Calculated properties

Formula  Symmetry  Functional  Average volume per atom [Å³ per atom]
MgIn2SnN4  I-42m  TM  14.8
InAuZrCl6  P3m1  r²SCAN  33.1